DFT results

We ran r²SCAN+rVV10 on atomic oxygen on the bare Rh(111) surface (coverage of 1.01 nm⁻²) and found that its shortest bond from adsorbate O to surface Rh is 1.97 Å.